compound  case  functional  remark  log10 of the net rate per site in s⁻¹ at 250 °C, for this reaction in the absence of competing ones  log10 of the net rate per site in s⁻¹ at 400 °C, for this reaction in the absence of competing ones  log10 of the net rate per site in s⁻¹ at 550 °C, for this reaction in the absence of competing ones
bare (110) face of tungsten  reaction MoCl5 → MoCl5* (between the inhibitors) at a full inhibitor layer of iodoethane (bound by EtI → C2H4* + I* + ½ H2; 2.7 per nm²), A = 1.48 nm², P = 10 Pa  transition-state theory on optB88-vdW//r2SCAN+rVV10  not checked against measurements; from a constrained structure, not a true saddle; the adsorbed precursor is ionized, so this holds only at about one per cell; the inhibitors move aside, over an unknown barrier; the product can fall back, so it assumes a further step that takes 1 s; the top may be a constrained point on the way into the layer; with estimated vibrations  3.6  0.5  -2.3